Compound; Space group; Case; Theory; Average volume per atom [Å^3/atom]
Ti2WAl3; P2/m; -; PET-OMAD-S (machine-learned potential); 15
PtIr₂; Immm; -; r2SCAN+SOC; 15
Ag₂Zn₃Sr; P6/mmm; -; OFR2; 19
SnSiC; P3̄m1; -; SevenNet-0 (machine-learned potential); 20
Pd₂CaGeAs; Fmm2; -; r2SCAN; 19
BaCa2Sb2; P-3m1; -; r2SCAN; 39
RuCo₃Sr₈; Pm3̄m; -; PBEsol; 31
Nb6C3N2; C2/m; -; r2SCAN; 12
Ag₈W; I4/mmm; -; HSE06; 17
Cd₃ZnTe₄; P4̄3m; -; LDA; 32
Cu5Si; P-62m; -3% uniaxial strain along [11-20]; HISS; 12
RbAgInF6; C2; -; LDA; 18